Mg_Al at the (112)[11̄0] symmetric tilt grain boundary in θ-CuAl₂, A = 0.83 nm² per solute by DFT (r2SCAN) (remark: not checked against measurements; the fracture surfaces are metastable) => Rice-Wang change in work of separation per solute atom, solute at its most stable site on either fracture surface (negative if embrittling) -0.15 eV, work of separation with solute minus that without, per area (solute at the most stable site of either fracture surface) -0.03 J m-2, surface segregation energy from a substitutional site in bulk CuAl₂, solute at its most stable site on either fracture surface (negative if bound) -0.53 eV
rutile-type TiO₂ with 1 Al on the Ti sublattice and 1 F on the O sublattice per 8-formula-unit cell, most energetically favorable configuration examined, (110) film with -2% biaxial misfit strain, symmetry Cm by HSE06 on r²SCAN+rVV10 geometries (remark: not checked against measurements) => calculated energy gap 3.7 eV
HfI4 adsorbed on α-quartz SiO2(0001) with 9.7 geminal silanols per nm², coverage 0.70 per nm², intact by r²SCAN+rVV10 => distortion energy of the surface on adsorption 0.31 eV, adsorbate preparation energy 0.43 eV, E_int between the deformed adsorbate and surface -1.69 eV, ΔEc,nl on adsorption (nonlocal dispersion term) -0.55 eV, ΔE_ZPE on adsorption 0.01 eV, largest harmonic wavenumber of the adsorbed species 205 1/cm
gas-phase dissociative electron attachment e⁻ + tBuNHNH2 → NHtBu + NH2⁻, parent molecule: tert-butylhydrazine by B2GP-PLYP-D3(BJ)//ωB97X-D3(BJ) (remark: not checked against measurements) => reaction threshold energy from thermochemistry at 0 K 1.96 eV
wurtzite AlN with B on 8.33% of the cation sites and Gd on 8.33% of the cation sites, stress-free, one quasi-random Al40B4Gd4N48 cell by r²SCAN+rVV10 => average Born effective charge of Al perpendicular to the c axis 2.58 e, mean transverse (Born) effective charge Z*T of Al for displacement and polarization along c 2.74 e, average Born effective charge of B perpendicular to the c axis 2.30 e, mean transverse (Born) effective charge Z*T of B for displacement and polarization along c 2.44 e, average Born effective charge of Gd perpendicular to the c axis 3.24 e, mean transverse (Born) effective charge Z*T of Gd for displacement and polarization along c 3.23 e
4H-SiC [P63mc], Ba on Si's site, 4H polytype, quasi-cubic (k) Si site, charge -2, no free-carrier scattering, averaged over directions by HSE06 (partly with r²SCAN force constants) + T-matrix and Boltzmann transport (remark: the same calculation in r2SCAN missed its lab check on dopants that give free carriers; the defect's scattering is probably a little low; from a small supercell, whose images affect the defect strongly) => defect density required to reduce the lattice thermal conductivity by 10% at 300 K 1.5e+18 cm⁻³, defect density required to reduce the lattice thermal conductivity by 50% at 300 K 2.6e+19 cm⁻³
amorphous Ta2O5 with 4.7 OH per nm², reaction [C6H5N]H* + Ru(EtCp)2 → [C6H5N]Ru(EtCp)* + EtCpH (Ru(EtCp)2 = bis(ethylcyclopentadienyl)ruthenium) at a full inhibitor layer of aniline (bound by aniline + OH* → C6H6N* + H2O; 3.9 per nm²), 1.27 nm² cell, gas at 10 Pa by transition-state theory on ωB97M-V//r²SCAN+rVV10 (remark: not checked against measurements; a higher saddle may lie on the way; a spectator ligand has slipped on or left its metal; an unconfirmed saddle; one patch of a glass that a learned potential made; the slab has a lower form; with estimated vibrations) => Arrhenius activation energy Ea with the adsorbed state as initial state, T = 250 °C 4.28 eV, log10 of the rate constant from the adsorbed state in s⁻¹ at 250 °C -29.2, log kb (base 10, backward reaction, s⁻¹) at 250 °C 8.1, log10 of the fraction of impinging molecules that react at 250 °C -40.1
SiO₂ layer on the (001) surface of silicon, added N atom (bonded to 3 Si at 1.81 to 1.82 Å; 4.2 Å into the Si from the interface) at N on Si's site with added H (charge 0; 3.5 Å into the Si from the interface) in a stack by PBEsol ΔSCF on HSE06 geometries (remark: atoms' shifts narrowly missed their lab check; one small model of the interface) => EB(N 1s) relative to the Si VBM, calibrated with one experimental line 397.57 eV
rearranged F-bearing amorphous HfO₂ surface at an adsorbed HF coverage of 5.0 nm⁻², removal of one surface atom as HfF4(g), 1.20 nm^2 surface supercell by rev-vdW-DF2//r²SCAN+rVV10 (remark: not checked against measurements; a rebuilt layer, which a real surface needn't reach; an upper bound; one patch of a glass that a learned potential made) => removal energy of the most easily removed site found, with surface species providing any ligands 4.18 eV
gas-phase ion-pair formation e⁻ + GaH2(OiPr) → GaH(OiPr)⁺ + H⁻ + e⁻ by B2GP-PLYP-D3(BJ)//ωB97X-D3(BJ) (remark: not checked against measurements) => reaction threshold energy from thermochemistry at 0 K 9.55 eV
single oxygen vacancy with an added NH unit near the amorphous Al₂O₃/amorphous InGaZnO₄ heterointerface, 6.4 Å into the a-InGaZnO₄ from interface 1 by hybrid DFT (HSE06) (remark: one site in one model; the defect moves or rebonds away from this site; a lower structure may be missing; the passivant doesn't stay bonded at the defect; not checked against measurements) => Eb (positive if bound) relative to an isolated NH radical at fixed charge +2 0.85 eV
TS(SiH(CH₃)₃ + O → SiH(CH₂)(CH₃)₂ + OH, gas-phase abstraction), triplet channel by ωB97X-D3(BJ) => r_C–H (breaking bond) 1.29 Å, Mayer bond order (MBO) of the C–H bond being broken 0.56, length of the forming O–H bond 1.24 Å, BO_Mayer(O–H) of the forming bond 0.48
bare TiN(100) versus amorphous SiO₂ with 4.1 OH per nm², initial uptake of bis(ethylbenzene)molybdenum after the inhibitor trimethoxy(propyl)silane (100 Pa; a layer with a one-molecule gap in each cell wherever it stays), precursor pressure at the surface 10 Pa by transition-state theory on rev-vdW-DF2//r²SCAN+rVV10 (no better than guessing on published processes) (remark: this method missed its lab check on sticking probabilities; first steps on ideal surfaces, not a film's selectivity; one patch of a glass that a learned potential made; the limits are for a further step that takes 1 s or no time; the slab has a lower form; this approach missed its lab check on selectivity; uptake on SiO2 is rough; uptake on TiN(100) may be too high) => lower bound of log10 of the TiN(100)-to-SiO₂ uptake-rate ratio at 150 °C -0.6, lower bound of log10 of the TiN(100)-to-SiO₂ uptake-rate ratio at 250 °C -0.5, lower bound of log10 of the TiN(100)-to-SiO₂ uptake-rate ratio at 350 °C -0.4, log10(r_TiN(100)/r_SiO₂) upper bound (150 °C) 1.8, log10(r_TiN(100)/r_SiO₂) upper bound (250 °C) 4.1, log10(r_TiN(100)/r_SiO₂) upper bound (350 °C) 5.7
reaction Mo((CH3)3CN)* → Mo* + (CH3)3CN* on Mo/Si-terminated tetragonal MoSi2(110) by harmonic transition-state theory on rev-vdW-DF2 (remark: this method missed its lab check on barriers; the saddle is mainly another motion than the bond's breaking) => log10 of the forward rate constant in s⁻¹ at 200 °C 8.3, log10 of the forward rate constant in s⁻¹ at 300 °C 8.9, log10 of the forward rate constant in s⁻¹ at 400 °C 9.3, log10 of the reverse reaction rate per site in s⁻¹ at unit coverages and 300 °C 7.7
gas-phase dissociative ionization e⁻ + BH2(NMe3) → BH2 + NMe3⁺ + 2 e⁻ by B2GP-PLYP-D3(BJ)//ωB97X-D3(BJ) (remark: not checked against measurements) => reaction threshold energy from thermochemistry at 0 K 9.32 eV
gaseous ZrCpH, name: (cyclopentadienyl)hydridozirconium by ωB97M-V//ωB97X-D3(BJ) => ground-state multiplicity 3